Simulation summary

RPBE+D4 predicts that diffusion of the Cu self-interstitial along the coincidence interface of Al-terminated θ-CuAl2(001) with two sheets of graphene (matched at 3:20 surface cells, rotated by 15°, graphene strained by 3.5% and -0.4%) (remark: the same calculation in r2SCAN missed its lab check; an idealized interface; its dispersion energy is unsure) has an E_segr vs the same defect in bulk CuAl2 (<0 = bound) of -0.67 eV.

RPBE gives diffusion of the Al vacancy along the (101)[010] symmetric tilt grain boundary in θ-CuAl2 (remark: not checked against measurements; a lower structure of the clean boundary exists) an E_segr vs the same defect in bulk CuAl2 (<0 = bound) of -0.50 eV.

DFT (PBEsol) gives diffusion of the Cu vacancy along the coincidence interface of Al-terminated θ-CuAl2(001) with O-terminated α-quartz SiO2(0001) (matched at 3:5 surface cells, rotated by 15°, SiO2 strained by 3.5% and -0.4%) (remark: the same calculation in r2SCAN missed its lab check; an idealized interface) an E_segr vs the same defect in bulk CuAl2 (<0 = bound) of -0.68 eV.